| Crystal | Symmetry | Method | Result |
|---|---|---|---|
| Ta2Mn3Ge | P63/mmc, hexagonal | DFT (r2SCAN) | N(EF) with SOC 0.77 per eV per atom |
| Fe3Pt5 | C2/c, monoclinic | DFT (r2SCAN) | N(EF) with SOC 0.52 per eV per atom; E_coh with spin-orbit coupling 5.20 eV/atom |